First-principles data

According to r²SCAN+rVV10, Cs2Ag3Cu3Ge8Si6S24 (P2) has a mass per unit volume of 3.82 g/cm3, an energy relative to the most stable decomposition products of -8 meV atom⁻¹ and an E_coh per atom of 4.07 eV atom⁻¹. According to r2SCAN, KHfZr2O2N2 (R3m) has a formation energy of -2.3 eV atom⁻¹. At the HSE06 level, Ca2MoO4 (Pbam) (remark: the magnetic order is undecided) shows a highest magnetic moment on any atom of 1.08 μB, a magnetization of 0.26 T and an energy of the lowest non-ferromagnetic order relative to the ferromagnetic state of 1 meV per magnetic atom. According to band alignment in G0W0 (on r²SCAN's bands), the (0001) InSbO3 surface (R-3) has an E_vac − E_VBM (G0W0, lowest-energy surface) of 6.85 eV and a depth of the G0W0 quasiparticle conduction band edge below the vacuum level of 2.21 eV. At the r2SCAN level, LiNbN2 (I-42d) shows a magnetization M of 0.0 μB/atom. At the r2SCAN level, Hf2W3Ru (R-3m) shows a volume per atom of 18 Å^3/atom. At the r²SCAN+rVV10 level, K2YBiTe4 (P2/m) shows a mass per unit volume of 5.15 g/cm3, an energy relative to the most stable decomposition products of 4 meV atom⁻¹ and an E_coh per atom of 3.54 eV atom⁻¹. At the r²SCAN+rVV10 level, the (001) surface of Ba3Sn(PF6)8 (Amm2) shows a surface formation energy of 0.1 J m-2. At the r2SCAN level, the (100) LiAg3Te2 surface (P21/c) shows a surface formation energy of 0.3 J m-2. According to r²SCAN+rVV10, Ge (I-43m) has a theoretical energy gap of 1.2 eV. According to r²SCAN+rVV10, CsKC4Bi3Se (Pm) has a magnetization M of 0.0 μB/atom. According to r2SCAN, NaY11Zr3TcO24 (P1) has an incompressibility of 139 GPa. According to r²SCAN+rVV10, Ba2GeSiBN (Imm2) has a formation energy of -0.9 eV atom⁻¹. At the r2SCAN level, Cd7ZnSe8S8 (R3) shows a mass per unit volume of 5.34 g/cm3, an energy relative to the most stable decomposition products of 96 meV atom⁻¹ and an E_coh per atom of 2.65 eV atom⁻¹. At the r²SCAN+rVV10 level, Rb2GeCl4 (P21212) shows a mass per unit volume of 2.84 g/cm3, an energy relative to the most stable decomposition products of 40 meV atom⁻¹ and an E_coh per atom of 3.30 eV atom⁻¹. According to r²SCAN0, Cs15Ca16PdI16Br32 (Cm) (remark: the magnetic order is undecided) has a highest magnetic moment on any atom of 0.76 μB and a magnetization of 0.00 T.